Calculated properties

At the PET-OMat-S (machine-learned potential) level, a neutral Zr vacancy (13-fold site) in Zr6IrSb2 (space group P31m) (27-atom cell, from the pure elements) shows a ΔE$_{f}$ of 2.47 eV.
According to r²SCAN, the point defect $\mathrm{Va_{Ir}}^{×}$ in IrRu$_{5}$V$_{2}$ (space group Amm2) (32-atom supercell, referenced to the pure elements) has a ΔE$_{f}$ of 2.92 eV.
According to r²SCAN+rVV10, the point defect $\mathrm{Vac_{In}}^{×}$ in GaIn$_{2}$Sc$_{2}$N$_{5}$ (space group R$\bar{3}$m) (30-atom supercell, referenced to the pure elements) has a ΔE$_{f}$ of 5.35 eV.
According to SevenNet-0 (machine-learned potential), a neutral Cu vacancy (next to 8 Cu and 2 Ni) in LaNiCu11 (space group P-1) (26-atom cell, from the pure elements) has a ΔE$_{f}$ of 0.94 eV.
According to PBEsol, the point defect $\mathrm{Ni_{Pd}}^{×}$ in Ni$_{4}$PdMn (space group F$\bar{4}$3m) (24-atom supercell, referenced to the pure elements) has a ΔE$_{f}$ of 0.65 eV.
According to r²SCAN+D3(BJ), the point defect $\mathrm{Mg_{Sr}}^{×}$ in Bi$_{4}$Mg$_{5}$Sr (space group P$\bar{3}$m1) (40-atom supercell, referenced to the pure elements) (remark: doubtful: it includes the strain energy of another functional's geometry) has a ΔE$_{f}$ of 2.59 eV.
At the HSE06 level, a neutral Pd vacancy (site 3 of 4) in Mg2MoPd9 (space group P4/mmm) (48-atom cell, from the pure elements) (remark: doubtful: it includes the strain energy of another functional's geometry) shows a ΔE$_{f}$ of 1.60 eV.
At the r²SCAN+SOC level, the point defect $\mathrm{Ge_{i}}^{×}$ in Sc$_{7}$Ge$_{2}$Te$_{2}$ (space group Imm2) (33-atom supercell, referenced to the pure elements) (remark: doubtful: it includes the strain energy of another functional's geometry) shows a ΔE$_{f}$ of -0.09 eV.
According to MACE-MPA-0 (machine-learned potential), the point defect $\mathrm{Al_{Zn}}^{×}$ in AlZnTi$_{2}$ (space group P4/mmm) (32-atom supercell, referenced to the pure elements) has a ΔE$_{f}$ of -0.41 eV.
According to HSE06, the point defect $\mathrm{Vac_{Bi}}^{×}$ (site 1 of 2) in Bi$_{5}$Ca$_{8}$S (space group I$\bar{4}$) (28-atom supercell, referenced to the pure elements) (remark: doubtful: it includes the strain energy of another functional's geometry) has a ΔE$_{f}$ of 1.15 eV.
According to r²SCAN-L, the point defect $\mathrm{Va_{V}}^{×}$ in VF$_{3}$ (space group Pm$\bar{3}$m) (supercell of 32 atoms, under fluorine-rich conditions) (remark: doubtful: it includes the strain energy of another functional's geometry) has a ΔE$_{f}$ of -7.07 eV.
At the LDA level, a neutral Pb-on-S antisite in Cs2Pb2STe2 (space group C2/m) (28-atom cell, from the pure elements) (remark: doubtful: it includes the strain energy of another functional's geometry) shows a ΔE$_{f}$ of 3.37 eV.
According to r²SCAN+D3(BJ), the point defect $\mathrm{Vac_{O}}^{×}$ (next to 1 Al) in AlMoSr$_{4}$O$_{8}$ (space group Cmmm) (28-atom supercell, referenced to the pure elements) (remark: doubtful: it includes the strain energy of another functional's geometry) has a ΔE$_{f}$ of 5.09 eV.
According to r²SCAN+D3(BJ), the point defect $\mathrm{Ge_{i}}^{×}$ in WGeAs (space group C2/m) (36-atom supercell, referenced to the pure elements) has a ΔE$_{f}$ of 4.32 eV.
According to PBEsol, the point defect $\mathrm{Y_{Mg}}^{×}$ in Cu$_{4}$Sc$_{2}$YMg (space group R$\bar{3}$m) (32-atom supercell, referenced to the pure elements) has a ΔE$_{f}$ of 0.17 eV.
According to PBEsol, the point defect $\mathrm{B_{C}}^{×}$ in CoLaBC (space group P4/nmm) (32-atom supercell, referenced to the pure elements) has a ΔE$_{f}$ of -0.70 eV.